{"compound": "CuBO2", "space_group": "Cc, #9", "method": "hybrid DFT (HSE06)", "calculated Eg (direct) [eV]": 3.31, "density [g/cc]": 3.44, "energy above the convex hull of competing phases [meV per atom]": 110}
{"compound": "RbTaO2(OH)2", "space_group": "Pnma, #62", "method": "DFT (r2SCAN)", "calculated Eg (direct) [eV]": 3.46}